Simulation summary

hydroxylated α-cristobalite SiO2(101) (single silanols, 4.9 OH/nm²), band of the Si-O stretch of OH bonded to Si (mixed with the motion of the slab's own bonds; bend of OH bonded to Si; the higher in wavenumber of 2 such; 6 modes per cell) at the reacting site before the step O-MoOCl3* + NH3 → O-MoOCl2(NH2)* + HCl (earlier: MoOCl4 binds at O-H and loses Cl as HCl), simulation cell of 1.6 nm²
functional: r2SCAN+rVV10
remark: such values missed their lab check in r2SCAN+rVV10
harmonic wavenumber (intensity-weighted mean): 973 cm-1
harmonic wavenumber with D in place of H: 954 cm-1